Calculations on As-substituted ZnO (P63mc, Zn-site dopant fraction 2.78%, dopant concentration 1.2×10²¹ cm⁻³) (periodic neutral dopants, r2SCAN lattice of the undoped material, dopant site symmetry m, SOC not included) with r2SCAN (remark: the same calculation in HSE06 missed its lab check; another form is close in energy, and other methods may prefer it) yield an optical band gap widening of the undoped host with the same number of electrons in the rigid-band model of 1.353 eV, an electron optical mass (pristine host, rigid-band model, same carrier concentration) of 0.470 m₀ and a bare plasma frequency ω_p of the pristine host under rigid-band n-type doping to the same carrier density of 1.86 eV.

Calculations on Sn-doped GaSb (F-43m, 5.5×10²⁰ cm⁻³, 3.12% of Ga sites substituted) (periodic doping, neutral charge state, lattice vectors held at pristine r2SCAN+rVV10 values, SOC off) with LAK on r2SCAN geometries (remark: the same calculation in HSE06 missed its lab check; the sampled k-points may miss some valleys) yield an optical bandgap increase of the undoped host with as many excess electrons in a homogeneous neutralizing background of 0.494 eV, an optical mass m_opt with the donors replaced by host atoms and jellium at the same free-electron count of 0.178 m₀ and a bare plasma energy of the jellium-doped host at the same electron density of 2.06 eV.

With TASK on r2SCAN geometries, we obtain for P-doped CdTe (F-43m, 9.0×10²⁰ cm⁻³, 6.25% of Te sites substituted) (periodic doping, neutral charge state, lattice vectors held at pristine r2SCAN+rVV10 values, SOC off) (remark: the same calculation in HSE06 missed its lab check) an absorption-edge blueshift of the pristine host in the rigid-band approximation (RBA) at equivalent hole doping of 0.362 eV, a conductivity effective mass of the undoped host with the same number of holes in the rigid-band model of 0.640 m₀ and an unscreened plasma frequency ħω_p (rigid-band model of the undoped host, same hole density) of 1.39 eV.

With TASK on r2SCAN geometries, we obtain for ZnSe:As (F-43m, [As] = 1.4×10²¹ cm⁻³, 6.25% of the Se sublattice) (neutral dopants in a periodic supercell, undoped r2SCAN lattice parameters, without SOC) (remark: the same calculation in HSE06 missed its lab check) an absorption-edge blueshift of the pristine host in the rigid-band approximation (RBA) at equivalent hole doping of 0.425 eV, a conductivity effective mass of the undoped host with the same number of holes in the rigid-band model of 0.716 m₀ and an unscreened plasma frequency ħω_p (rigid-band model of the undoped host, same hole density) of 1.63 eV.

Calculations on Zn2SnO4 (P4122) with Ce on 12.5% of the Zn sites (3.1×10²¹ cm⁻³) (periodic array of neutral dopants, site beside 4 O, at the undoped r2SCAN lattice, no spin-orbit coupling) with r2SCAN (remark: the same calculation in HSE06 missed its lab check) yield an optical band gap widening of the undoped host with the same number of electrons in the rigid-band model of 1.912 eV, an electron optical mass (pristine host, rigid-band model, same carrier concentration) of 0.591 m₀ and a bare plasma frequency ω_p of the pristine host under rigid-band n-type doping to the same carrier density of 2.68 eV.

Calculations on heavily doped InGaZnO4 (R3m) in which 1.4×10²¹ iodine atoms per cm³ replace 2.78% of the oxygen atoms (layered crystal, Ga and Zn never sharing a layer, neutral dopant supercell, site bonded to 1 Ga and 3 Zn, cell not relaxed after doping (undoped r2SCAN lattice), no spin-orbit) with LAK on r2SCAN geometries (remark: the same calculation in HSE06 missed its lab check) yield an optical band gap widening of the undoped host with the same number of electrons in the rigid-band model of 1.323 eV, an electron optical mass (pristine host, rigid-band model, same carrier concentration) of 0.466 m₀ and a bare plasma frequency ω_p of the pristine host under rigid-band n-type doping to the same carrier density of 2.01 eV.

Calculations on Li-doped CdTe (F-43m, 2.3×10²⁰ cm⁻³, 1.56% of Cd sites substituted) (periodic doping, neutral charge state, lattice vectors held at pristine r2SCAN+rVV10 values, SOC off) with TASK on r2SCAN geometries (remark: the same calculation in HSE06 missed its lab check) yield an absorption-edge blueshift of 0.184 eV, an optical effective mass of holes m*_opt of 0.621 m₀ and an unscreened plasma energy ħω_p of 0.708 eV.

With r2SCAN, we obtain for GaAs:Sn (F-43m, [Sn] = 1.4×10²¹ cm⁻³, 6.25% of the As sublattice) (neutral dopants in a periodic supercell, undoped r2SCAN lattice parameters, without SOC) (remark: the same calculation in HSE06 missed its lab check) an absorption-edge blueshift of the pristine host in the rigid-band approximation (RBA) at equivalent hole doping of 0.641 eV, a conductivity effective mass of the undoped host with the same number of holes in the rigid-band model of 0.435 m₀ and an unscreened plasma frequency ħω_p (rigid-band model of the undoped host, same hole density) of 2.09 eV.

With TASK on r2SCAN geometries, we obtain for arsenic-doped SnO2 (P42/mnm) with [As_Sn] = 5.7×10²⁰ cm⁻³ (2.08% of that sublattice) (neutral dopants in a periodic supercell, undoped r2SCAN lattice parameters, without SOC) (remark: the same calculation in HSE06 missed its lab check) an optical band gap widening of the undoped host with the same number of electrons in the rigid-band model of 0.956 eV, an electron optical mass (pristine host, rigid-band model, same carrier concentration) of 0.358 m₀ and a bare plasma frequency ω_p of the pristine host under rigid-band n-type doping to the same carrier density of 1.49 eV.

Calculations on Mg-doped InSb (F-43m, 4.5×10²⁰ cm⁻³, 3.12% of In sites substituted) (periodic doping, neutral charge state, lattice vectors held at pristine r2SCAN+rVV10 values, SOC off) with LAK on r2SCAN geometries (remark: the same calculation in HSE06 missed its lab check) yield an absorption-edge blueshift of 0.447 eV, an optical effective mass of holes m*_opt of 0.390 m₀ and an unscreened plasma energy ħω_p of 1.26 eV.

Calculations on ZnSe (F-43m) with Br on 1.56% of the Se sites (3.4×10²⁰ cm⁻³) (periodic array of neutral dopants, at the undoped r2SCAN lattice, no spin-orbit coupling) with r2SCAN (remark: the same calculation in HSE06 missed its lab check) yield an optical band gap widening of the undoped host with the same number of electrons in the rigid-band model of 0.953 eV, an electron optical mass (pristine host, rigid-band model, same carrier concentration) of 0.300 m₀ and a bare plasma frequency ω_p of the pristine host under rigid-band n-type doping to the same carrier density of 1.26 eV.

Calculations on I-doped SnO2 (P42/mnm, 3.12% of O sites substituted, 1.7×10²¹ cm⁻³) (periodic neutral dopants, r2SCAN lattice of the undoped material, dopant site symmetry m, SOC not included) with HSE06 on r2SCAN geometries (remark: this method missed its lab check; the host is distorted throughout the cell; another form is close in energy, and other methods may prefer it) yield an optical band gap widening of the undoped host with the same number of electrons in the rigid-band model of 1.856 eV, an electron optical mass (pristine host, rigid-band model, same carrier concentration) of 0.430 m₀ and a bare plasma frequency ω_p of the pristine host under rigid-band n-type doping to the same carrier density of 2.35 eV.